| Crystal | Symmetry | Case | Theory | Remark | Surface energy [J/m²] |
|---|---|---|---|---|---|
| Ti$_{3}$Sb | No. 221 | (111) facet, 4.7 Å thick film | DFT-r2SCAN | - | 1.43 |
| Co$_{2}$Fe$_{3}$ | No. 123 | (110) facet, 5.9 Å thick film | DFT-r2SCAN | - | 2.71 |
| MoTa | No. 12 | (100) facet, 11.9 Å thick film | DFT-HSE06 | doubtful: it includes the strain energy of another functional's geometry | 3.21 |
| Ag$_{3}$RbSe$_{2}$ | No. 12 | (100) facet, 15.0 Å thick film | DFT-PBEsol | - | 0.49 |
| Rh$_{4}$WMg$_{3}$ | No. 139 | (100) facet, 4.3 Å thick film | DFT-HSE06 | doubtful: it includes the strain energy of another functional's geometry | 1.73 |
| MoWC | No. 164 | (10-10) facet, 5.3 Å thick film | r2SCAN+SOC | - | 3.05 |
| Ti2Mo3Si3 | Ibam | (010) surface, 9.7 Å film | r2SCAN+D3(BJ) | - | 3.10 |
| antifluorite Mg$_{2}$Ge | - | (111) facet, 7.4 Å thick film | PBEsol+D3(BJ) | doubtful: it includes the strain energy of another functional's geometry | 0.91 |